First-principles data

Within G₀W₀@r2SCAN, tetragonal spinel cobalt manganite (start: r²SCAN) is found to have a r2SCAN+G0W0 band gap of 1.76 eV, a smallest direct QP gap between same-spin bands from single-shot GW on r2SCAN of 1.77 eV, a CBM spin splitting (G0W0, r²SCAN starting point) of 0.00 eV and a valence band edge spin splitting (G0W0 on r2SCAN) of 0.00 eV.
Within r2SCAN+rVV10, orthorhombic intermetallic CaMgPd (No. 62) is found to have a volume of 22.1 Å³/atom.
Sc2OsAl (P4/mmm) was studied in r2SCAN, where its modulus of rigidity (G) equals 72 GPa and its E-modulus equals 179 GPa.
monoclinic Y5Se2 (yttrium selenide) (No. 15) was studied in LDA, where its volume equals 25.6 Å³/atom.
Within r2SCAN, the orthorhombic HgCu2SiSe4 (010) surface (No. 31) is found to have an ionization potential of 5.08 eV.
Within the study of doping limits (r2SCAN+rVV10, against HSE06's band edges), monoclinic AlI3Cl6 (No. 15) is found to have an EF − EV at the p-type doping limit of 0.22 eV.
Within r2SCAN+rVV10, ZnHfN2 (P3m1) is found to have a density of 9.43 g/cm³, a decomposition energy (negative if stable) of -67 meV per atom and an E_coh of 5.74 eV atom⁻¹.
the monoclinic intermetallic Mg4Ag2Ga5 (101) surface (No. 10) was studied in r2SCAN, where its E_vac − EF equals 4.25 eV.
rhombohedral HgIn2Se3 (mercury indium selenide) (No. 160) was studied in r2SCAN+rVV10, where its volume equals 29.5 Å³/atom.
Within band alignment (HSE06, as a correction to r2SCAN+rVV10), the tetragonal Ga4GeSb2Te (102) surface (No. 121) (remark: about 0.3 eV less on a face of like energy) is found to have a band-edge margin for hydrogen production at pH 7 with the HSE06 hybrid functional of 0.19 eV.
Within HSE06, as a correction to r2SCAN+rVV10, the (100) surface of cubic RuGe (ruthenium germanide) (No. 198) (remark: about 0.4 eV more on a face of like energy) is found to have a HSE06 depth of the valence band maximum below the vacuum level of 4.56 eV and an electron affinity χ calculated with HSE06 of 3.95 eV.
cubic intermetallic NdMg2Ag (No. 225) was studied in RPBE (remark: −2.02 eV on another face), where its RPBE adsorption energy of CO equals -1.60 eV.